Simulation summary

Q: What does BEEF-vdW give for CdPbP2 (space group I-42d)?
A: The calculated band gap is 0.0 eV.

Task: estimate the DFT-HSE06 result for tetragonal BiCu$_2$LaO$_2$Se$_2$ (space group P4mm, #99) (+0.5% biaxial strain parallel to (100)).
Answer: calculated band gap 1.0 eV

Task: estimate the DFT-HSE06 result for WAgGa2 (space group P4/mmm).
Answer: density of electronic states g(E) within roughly 0.2 eV on either side of the Fermi level 0.337 states/eV per atom

Task: estimate the DFT-HSE06 result for SrCa5O6 (space group C2/m).
Answer: V/N 14 Å3/atom